{"compound": "ordered In0.25Al0.75As", "space_group": "P-43m", "system": "ε = +2.25% along [001], all other strain components zero", "method": "GW (G0W0@PBE)", "calculated E_g^dir [eV]": 1.650}
{"compound": "rock-salt BaO", "space_group": "Fm-3m", "experimental value": "smallest direct gap = 3.98 eV (NaCl type, single crystal, 2 K, direct gap at X point)", "method": "PBEsol", "calculated E_g^dir [eV]": 2.015}
{"compound": "Co2NiPtGe2Si2", "space_group": "P4mm", "method": "PBEsol", "volume [Å³ per atom]": 12.6}
{"compound": "TaNbO5", "space_group": "P2_1/m", "system": "+1.6% (001) biaxial strain", "method": "PBE", "volume [Å³ per atom]": 14.5}
{"compound": "W3TiSe4Te4", "space_group": "Pmm2", "method": "PBE+D3(BJ)", "volume [Å³ per atom]": 22.3}
{"compound": "ZrWGeSi3", "space_group": "Amm2", "method": "PET-OMAD-S (machine-learned potential)", "bulk modulus K [GPa]": 161}
{"compound": "Hf2Ti7", "space_group": "Amm2", "system": "+1% uniaxial strain along [100]", "method": "LDA", "N(E) within ~0.2 eV of E_F [states/eV per atom]": 0.950, "E_strain [meV/atom]": 0.899, "uniaxial stress (tension positive) [GPa]": 2.256}
{"compound": "ordered W0.25Mo0.75N", "space_group": "P2/m", "system": "uniaxial [010] strain of +2%", "method": "PBE", "longest W bond length in the first coordination shell [Å]": 2.178, "avg. transverse strain ε_T [%]": -0.472}